Simulation summary

rock-salt InAs (Fm-3m), Ni atom occupying an In lattice site (Ni_{In}), on 1 of 16 sublattice sites by DFT (LDA) => density of states within about 0.4 eV of the Fermi level 0.514 states/eV per atom
SrBaGeAs2 (P2_1) by HSEsol (remark: doubtful: it includes the strain energy of another functional's geometry) => energy of mixing from Ba2GeAs2 and Sr2GeAs2 in the P21/c structure 6.399 meV/atom
U2SbN2 (11-20) (P-3m1), slab thickness = 3.8 Å by DFT-PBEsol => surface energy 1.35 J/m2
ZrInSn (Cmcm), (001) surface, 10.4 Å film by DFT-PBEsol (remark: doubtful) => density of states within about 0.2 eV of the Fermi level 0.468 states/eV per atom